First-principles data

r2SCAN meta-GGA gives Hf3Os2Tl [P4/mmm] a volume of 19.1 Å³ per atom.

r2SCAN meta-GGA gives tetragonal Mn5Fe3As4 [P-42m, no. 111] a volume of 14.9 Å³ per atom.

r2SCAN meta-GGA predicts that monoclinic Cs3Na2Ti8O18 [Cm, no. 8] has a volume of 14.7 Å³ per atom.

r2SCAN meta-GGA predicts that rhombohedral Ga15Si2N15 [R3m, no. 160] has a volume of 11.8 Å³ per atom.

r2SCAN meta-GGA gives cubic Mn3InC [Pm-3m, no. 221] a volume of 13.6 Å³ per atom.

r2SCAN meta-GGA gives orthorhombic BaY4Ge5 [Cmcm, no. 63] a volume of 26.0 Å³ per atom.

r2SCAN meta-GGA predicts that orthorhombic CaGa [Cmcm, no. 63] has a volume of 25.7 Å³ per atom.

r2SCAN meta-GGA predicts that orthorhombic Ba3Hf5O13 [Pmma, no. 51] has a volume of 14.3 Å³ per atom.